Crystal & Symmetry & Case & Functional & Remark & Result \\
\hline
out-diffusion of hydrogen at the (10-10) face of ruthenium & - & 14.4×10¹⁴ H atoms/cm² adlayer (10 per cell), weakest-bound atom, others on the surface, most stable site 2.15–4.3 Å deep → most stable site ≤ 2.15 Å deep, no tunneling correction & RPBE + harmonic transition-state theory on rescaled rev-vdW-DF2 geometries and vibrations & not checked against measurements & decimal logarithm of the rate constant k in reciprocal seconds at 200 °C 4.4; decimal logarithm of the rate constant k in reciprocal seconds at 300 °C 5.9; decimal logarithm of the rate constant k in reciprocal seconds at 400 °C 7.0 \\
α-cristobalite SiO$_{2}$(101) at a hydroxyl coverage of 4.9 nm⁻² (one OH per silanol Si) & - & reaction O-BH2* + NH3 → O-BH(NH2)* + H2 (co-reactant's ligand exchange; following O-H* + BH3 → O-BH2* + H2; the grafted B is bonded to one O of the surface), simulation box cross-sectional area: 1.63 nm2 & r2SCAN+rVV10 & this method missed its lab check on barriers & activation energy from the adsorbed state 1.05 eV; saddle-point energy relative to the reactant asymptote -0.29 eV; activation barrier for the reverse reaction, starting from the adsorbed products 1.10 eV \\
Co substituting for Al at the coincidence interface of Al-terminated θ-CuAl2(001) with Ta-terminated WC-type TaN(0001) & - & one solute atom per 1.08 nm², matched at 3:15 surface cells, rotated by 15°, TaN strained by 0.1% and -3.7% & DFT (r2SCAN) & not checked against measurements; an idealized interface, with no sites tried inside the TaN; a lower, rearranged form isn't counted & ΔE$_{seg}$ for the lowest-energy segregation site, bulk CuAl$_{2}$ substitutional reference (negative = attractive) -0.78 eV \\
bixbyite indium oxide & Ia-3 & $\mathrm{Au_{In}}$, on In bonded to 6 O at 2.19 Å on average, magnetization 1 μB per cell at charge +1 and 0 μB per cell at charge 0, not the lowest-energy form at charge +1 & DFT (r2SCAN) & one charge is never the lowest (negative U); this method missed its lab check & charge-state transition level (+/0) referenced to the VBM 0.69 eV; charge-state transition level (+/0) under the CBM 0.98 eV \\
Ni$_{2}$Al$_{3}$ & P-3m1 & freestanding 0.76 nm thick membrane with (10-10) surface orientation, made, 7 atomic layers, Al-terminated on both sides, T = 300 K, transport along [1-210] & DFT (r2SCAN) & not checked against measurements & ballistic Landauer conductance per width 4.12 G₀/nm; ballistic conductance per unit area 0.418 ×10¹⁵ S/m²; ballistic conductance per area normalized to the bulk value 0.736; electrical conductivity normalized to the bulk value for the same constant relaxation time 0.580 \\
(0001) LaF$_{3}$ surface & - & ligand transfer F* + SiHCl(CH3)2 → H* + SiFCl(CH3)2, which hands H to a top La atom (originally bonded to 9 F), periodic surface cell, 1.33 nm² in area & r2SCAN+rVV10 & this method missed its lab check on barriers; a higher saddle may lie on the way; a lower path may exist; the barrier may be largely the molecule's release from another site; the saddle covers only a later part of the step; the saddle covers only part of the step & reverse activation barrier relative to the adsorbed products 0.13 eV \\
a single Co adatom on Cu(110) under 3% of biaxial compression & - & - & DFT (PBEsol) & the same calculation in r2SCAN+rVV10 missed its lab check on metal adatoms & adatom adsorption energy, E$_{ads}$ = E(slab+atom) − E(slab) − E(atom) -4.136 eV \\
BH$_{2}$OC(CH$_{3}$)(CHC(CH$_{3}$)(O))* → BHOC(CH$_{3}$)(CHC(CH$_{3}$)(O))* + H* on Rh(211) & - & - & harmonic transition-state theory on rev-vdW-DF2 & this method missed its lab check on barriers; a lower, chelated state may have been missed & lg(k$_{fwd}$/s⁻¹) at 200 °C 10.4; lg(k$_{fwd}$/s⁻¹) at 300 °C 10.9; lg(k$_{fwd}$/s⁻¹) at 400 °C 11.2 \\
zinc blende gallium phosphide & F-43m & nearest-neighbor $\mathrm{O_{P}}$–$\mathrm{H_{i}}$ pair, charge +2, Cs symmetry, atom: the defect's O, with 1 H and 2 Ga as neighbours & DFT (r2SCAN) & - & highest local vibrational mode (LVM) frequency with only this atom allowed to move 900 1/cm; Einstein wavenumber along the intermediate principal axis (all other atoms fixed) 387 1/cm; Einstein wavenumber along the softest principal axis (all other atoms fixed) 276 1/cm \\
scission of surface-bound Pt(CH$_{2}$CHCH$_{2}$)(CH$_{2}$CHCH) into surface-bound Pt(CH$_{2}$CHCH$_{2}$) and CH$_{2}$CHCH on Pt(111) & - & - & rev-vdW-DF2 & this method missed its lab check & forward barrier E$_{a}$,fwd, referenced to the adsorbed reactant 0.34 eV \\
Ru$_{2}$Al$_{3}$ & I4/mmm & vacancy-mediated migration of Ca, substituting for Al, as a complex with a vacant Al site & DFT (r2SCAN) & not checked against measurements; an upper bound; activation energies built on it missed their lab check & in-plane migration barrier, (001) plane 1.76 eV; upper bound on the barrier to 3D long-range migration, E$_{m}$ 3.96 eV; peak energy of the highest impurity–vacancy exchange step, measured from the most strongly bound impurity–vacancy pair 0.31 eV \\
baddeleyite-type hafnium oxide & - & $\mathrm{Pb_{Hf}}$, charge +1, spin 1/2, about C1 symmetry, nucleus: O with 3 Hf at 2.05 to 2.13 Å, 2.66 Å from the atom with the most spin & hybrid DFT (HSE06) & the sign means little, as η is near 1 & ¹⁷O NQCC 0.54 MHz; η 0.98 \\
one Zr atom on free-standing monolayer h-BN with a Stone-Wales defect & - & where it lands from above, in a periodic sheet of 72 atoms & HSE06+rVV10 on r2SCAN+rVV10 geometries & the atom heals the defect & energy of the highest occupied state referenced to the atom-side vacuum level -3.75 eV; E$_{LUMO}$ vs. vacuum level on the side with the atom -2.31 eV \\
the reactant complex of the gas-phase protolysis Hf(CH3O)I3 + CH3OH → Hf(CH3O)2I2 + HI & - & singlet & PW6B95-D3(BJ)//ωB97X-D3(BJ) & not checked against measurements & H(298 K) − ΣH(free reactants, 298 K) -80.7 kJ/mol \\
GaAs & F-43m & Bi on As's site at the As core of the Frank partial of vacancy type, Burgers vector 1/3⟨111⟩, line along ⟨110⟩, fault plane (111), lowest core structure found, one defect per 16.0 Å of line & DFT (r2SCAN) & this method missed its lab check in Si; the clean core has a lower form, which was corrected for & dislocation binding energy of the defect with charge 0, positive if attractive 0.83 eV \\
bare bixbyite Y2O3(111) & - & C atom (in CH3O; bonded to 3 H and O) of reacted MeOH (split into CH3O (on Y) and H (on O)), coverage 0.52 per nm² & HSE06 ΔSCF on r2SCAN+rVV10 geometries & not checked against measurements; other products may be lower & C 1s binding energy shift relative to C bonded to 3 H and O in gas-phase methanol -1.20 eV \\
non-crystalline Ga-Zn oxide of metal composition Ga:Zn = 1:5 & - & O atom (bonded to 1 Ga and 2 Zn; 2.85 Å from the defect) at interstitial H (charge -1; as H on metal; nearest metals Zn at 1.5 Å, Zn at 2.0 Å, Zn at 2.7 Å, Zn at 2.8 Å and Zn at 3.0 Å) & HSE06 on r2SCAN geometries & such values missed their lab check; a learned potential made the glass; usually not the lowest form at this charge & ¹⁷O quadrupole coupling C_Q (eQV_zz/h) 5.39 MHz \\
intermediate in the aqueous oxidation of the Si-C bond of Si(OH)2F-CH2SiH3 (a cluster model of SiC or SiCO) by H2SO5 & - & 3 further explicit waters, etchant at 1 mol/L, its parts already together, multistep oxidation; at this point: adduct & B3LYP-D4/C-PCM & - & Si–C(leaving group) distance 1.872 angstrom \\
ZnTe & F-43m & Ga on Zn's site, charge +1, no free-carrier scattering, 1e20 defects/cm³ & r2SCAN + T-matrix and Boltzmann transport & this method missed its lab check on dopants that give free carriers; the defect's scattering is probably a little low & lattice thermal conductivity at 300 K with a boundary scattering length of 20 nm 2.92 W/(m·K); lattice thermal conductivity at 300 K with a boundary scattering length of 100 nm 6.27 W/(m·K); lattice thermal conductivity at 300 K with a boundary scattering length of 1000 nm 12.3 W/(m·K) \\
SiClF3 adsorbed on Co/Si-terminated CoSi2(110) & - & - & r2SCAN+rVV10//rev-vdW-DF2 & the same calculation in rev-vdW-DF2 missed its lab check & adsorbate binding energy (negative = attractive) -0.38 eV; formation energy referenced to gas-phase HF, SiH$_{4}$, HCl and H$_{2}$ -5.35 eV \\
ZrSiO4 & I41/amd & La on Zr's site next to N on O's site, charge +1, spin 1/2, about C1 symmetry, nucleus: La with 7 O at 2.29 to 2.47 Å and 1 N at 2.64 Å, part of the defect, 2.64 Å from the atom with the most spin & DD-PBE0 on HSE06 geometries & a lower, rearranged state exists & net unpaired spin inside the atomic Voronoi polyhedron 0.016 electrons \\
non-crystalline Ga-Zn oxide of metal composition Ga:Zn = 2:1 & - & Zn atom (bonded to 4 O at 1.90 to 2.16 Å), undefected host, quenched structure no. 7 & HSE06 on r2SCAN geometries & such values missed their lab check; a learned potential made the glass & C_Q(⁶⁷Zn) 28.7 MHz \\
amorphous In-Ga-Zn oxide (In:Ga:Zn = 1:2:1) & - & O atom (bonded to 2 Ga and 1 Zn; 3.76 Å from the defect) at an O vacancy with one H 3.9 Å away (charge -1; as H on metal; the missing O was bonded to 2 Ga and 1 Zn; the metals nearest to the vacant site are Ga at 1.3 Å, Ga at 2.1 Å, In at 2.1 Å, Ga at 3.3 Å and Ga at 3.4 Å) & LAK on r2SCAN geometries & such values missed their lab check; a learned potential made the glass; metals trap two of the electrons, and in HSE06 such forms are almost never as stable as charge +1 & ¹⁷O quadrupole coupling C_Q (eQV_zz/h) 4.63 MHz \\
InAl3As4 & P-43m & Ru on Al's site, an ordered alloy & r2SCAN with HSE06 band edges & a charge may not be stable & lowest stable charge state -2 e \\
wurtzite AlN & P63mc & Be on Al's site next to Ti on Al's site, charge -1, spin 1/2, about Cs symmetry, nucleus: Ti with 5 N at 1.91 to 2.74 Å, part of the defect and with the most spin & r2SCAN on HSE06 geometries & - & net unpaired spin inside the atomic Voronoi polyhedron 0.850 electrons \\
baddeleyite (zirconia) & - & nearest-neighbor $\mathrm{C_{O}}$–$\mathrm{Hf_{Zr}}$ pair, charge -1, spin 1/2, on the O site with 4 Zr at a mean 2.21 Å, about C1 symmetry, nucleus: Hf with 6 O at 2.08 to 2.25 Å and 1 C at 2.23 Å, part of the defect, 2.23 Å from the atom with the most spin & DD-PBE0 on HSE06 geometries & this charge is never the stable one & net unpaired spin inside the atomic Voronoi polyhedron -0.001 electrons \\
bare Ir(111) & - & ordered monolayer of the thiol C6H6S (R-SH → RS* + ½ H2, R = phenyl), 4.49 molecules per nm², 2 per cell & rev-vdW-DF2 & not checked against measurements; a thicker slab probably binds a little more strongly & per-molecule reaction energy ΔE$_{r}$ (from the uncoated surface and gaseous reactant, ΔE$_{r}$ < 0 favorable) -1.73 eV; areal reaction energy ΔE/A (uncoated surface and gas as reference, ΔE < 0 favorable) -7.8 eV/nm² \\
Co atom dissolved interstitially in amorphous Zr$_{2}$Al$_{2}$O$_{7}$ & - & q = -1, average of the lowest-energy sites of the cells & DFT (r2SCAN) & this method missed its lab check; a learned potential made the glass & first-neighbour distance of the Co atom 1.90 angstrom \\
polar orthorhombic (Pca21) ZrO2 with uncompensated vacancies on 1.56% of the O sites & - & (111) film at +2% biaxial strain, Zr32O63 cell & r2SCAN+rVV10 & not checked against measurements & computed energy gap (counting any defect levels) 1.58 eV \\
an O vacancy near the interface of amorphous ZrO2 on amorphous Al2O3 & - & 2.0 Å into the amorphous ZrO2 from interface 1, at a site bonded to 3 Zr, Fermi level at the VBM of amorphous ZrO2, against O2 molecules & hybrid DFT (HSE06) & one site in one model; a nearby site is lower; a lower state of another sort isn't counted; not checked against measurements & E$_{f}$ (q = +1) 2.08 eV \\
gaseous MoCl3(NH2) & - & name: amidotrichloromolybdenum & G0W0@ωB97X-D3(BJ)//ωB97X-D3(BJ) & not checked against measurements & binding energy of occupied level 1, counted from the highest, with levels of like energy grouped 8.5 eV; binding energy of occupied level 2, counted from the highest, with levels of like energy grouped 9.1 eV; binding energy of occupied level 3, counted from the highest, with levels of like energy grouped 11.1 eV; binding energy of occupied level 4, counted from the highest, with levels of like energy grouped 11.3 eV; binding energy of occupied level 5, counted from the highest, with levels of like energy grouped 11.6 eV; binding energy of occupied level 6, counted from the highest, with levels of like energy grouped 12.1 eV \\
4H-silicon carbide & P6$_{3}$mc & nearest-neighbor $\mathrm{B_{C}}$–$\mathrm{Be_{Si}}$ pair, 4H polytype, charge -2, spin 1/2, on the hexagonal site of Si and the quasi-cubic site of C, about Cs symmetry, nucleus: Si with 3 C at 1.89 to 1.91 Å and 1 B at 1.91 Å, 1.91 Å from the atom with the most spin & PBEsol on HSE06 geometries & - & net unpaired spin inside the atomic Voronoi polyhedron 0.019 electrons \\